{"compound": "K3 Sr3 Zn1", "space_group": "Imm2", "method": "r²SCAN", "rms Fermi velocity [10⁵ m/s]": 3.65, "plasma frequency for light polarized along a [eV]": 2.56, "plasma frequency along the b axis [eV]": 2.66, "ω_p (E ∥ c) [eV]": 2.35}
{"compound": "Mo1 Ru2", "space_group": "Cmcm", "method": "r²SCAN", "rms Fermi velocity [10⁵ m/s]": 4.28, "plasma frequency for light polarized along a [eV]": 4.67, "plasma frequency along the b axis [eV]": 5.40, "ω_p (E ∥ c) [eV]": 6.66}